{"formula": "tetragonal barium vanadium arsenide (BaV2As2)", "sg": "I4/mmm", "xc": "r2SCAN meta-GGA", "absorptive part of the interband relative permittivity at 3 eV": 9.4, "absorptive part of the interband relative permittivity at 5 eV": 10}
{"formula": "rhombohedral Sr-Ni-Ir-Cu compound SrNiIrCu", "sg": "R3m", "xc": "r2SCAN meta-GGA", "absorptive part of the interband relative permittivity at 0.5 eV": 62, "absorptive part of the interband relative permittivity at 0.75 eV": 28, "absorptive part of the interband relative permittivity at 1 eV": 17, "absorptive part of the interband relative permittivity at 1.25 eV": 17, "absorptive part of the interband relative permittivity at 1.5 eV": 19, "absorptive part of the interband relative permittivity at 2 eV": 21}
{"formula": "Ca2Pd6Bi", "sg": "C2/m", "xc": "r2SCAN meta-GGA", "absorptive part of the interband relative permittivity at 0.5 eV": 70, "absorptive part of the interband relative permittivity at 0.75 eV": 42, "absorptive part of the interband relative permittivity at 1 eV": 35, "absorptive part of the interband relative permittivity at 1.25 eV": 28, "absorptive part of the interband relative permittivity at 1.5 eV": 22, "absorptive part of the interband relative permittivity at 2 eV": 14}
{"formula": "LaRuAs2", "sg": "I4/mmm", "xc": "r2SCAN meta-GGA", "absorptive part of the interband relative permittivity at 3 eV": 8.9, "absorptive part of the interband relative permittivity at 5 eV": 9.6}
{"formula": "orthorhombic calcium platinum phosphide (Ca2Pt8P)", "sg": "Amm2", "xc": "r2SCAN meta-GGA", "absorptive part of the interband relative permittivity at 3 eV": 13, "absorptive part of the interband relative permittivity at 5 eV": 5.7}
{"formula": "tetragonal Ti-W-Mn compound TiWMn2", "sg": "P4/mmm", "xc": "r2SCAN meta-GGA", "absorptive part of the interband relative permittivity at 3 eV": 34, "absorptive part of the interband relative permittivity at 5 eV": 17}
{"formula": "trigonal Ti-Ir-Zn compound Ti3Ir2Zn", "sg": "P-3m1", "xc": "r2SCAN meta-GGA", "absorptive part of the interband relative permittivity at 0.5 eV": 79, "absorptive part of the interband relative permittivity at 0.75 eV": 45, "absorptive part of the interband relative permittivity at 1 eV": 36, "absorptive part of the interband relative permittivity at 1.25 eV": 28, "absorptive part of the interband relative permittivity at 1.5 eV": 27, "absorptive part of the interband relative permittivity at 2 eV": 19}
{"formula": "trigonal Y2H2S", "sg": "P-3m1", "xc": "r2SCAN meta-GGA", "absorptive part of the interband relative permittivity at 3 eV": 4.7, "absorptive part of the interband relative permittivity at 5 eV": 3.6}